| formula | case | functional | remark | result |
|---|---|---|---|---|
| Rh(111) surface reaction step RhCl3(s) + AlH2(s) → AlH2Cl(s) + RhCl2(s), with (s) denoting an adsorbed surface species | - | rev-vdW-DF2 | this method puts whole depositions too far uphill; a bond is so stretched that an adsorbate may be little more than its pieces | reaction energy (each species adsorbed separately) -0.92 eV |
| a-InGaZnO (In:Ga:Zn = 1:3:2) | O vacancy (charge +1; the missing O was bonded to 1 In, 1 Ga and 1 Zn; nearest metals Ga at 1.7 Å, Zn at 2.0 Å, In at 2.5 Å, Ga at 3.1 Å and In at 3.5 Å) | r²SCAN | not checked against measurements; a learned potential made the glass; this form is never the stable one in HSE06 | standard deviation of the whole ESR pattern from In, Ga and H hyperfine splittings 61.2 mT; standard deviation of the whole ESR pattern from In, Ga and H hyperfine splittings (without the nucleus that adds most) 5.8 mT; participation ratio of the spin (as a share of a cell of about 170 atoms) 0.043 |
| Si2Cl6 adsorbate on Ni-terminated δ-Ni2Si(100) (lattice axes b < a < c) | - | detailed balance with unit sticking on optB88-vdW//rev-vdW-DF2 | the same calculation in rev-vdW-DF2 missed its lab check on binding energies | log10 of the desorption rate constant in s⁻¹ (200 °C) 5.5; log10 of the desorption rate constant in s⁻¹ (300 °C) 7.5; log10 of the desorption rate constant in s⁻¹ (400 °C) 8.9 |
| V_O–2H complex near the interface of a-HfO2 on a-SiO2 | in the amorphous HfO2, 0.3 Å away from interface 1 | HSE06 | one site in one model | net spin moment (charge state +1) 1 μB; largest Hirshfeld spin of one atom, on Hf (charge state +1) 0.29 μB |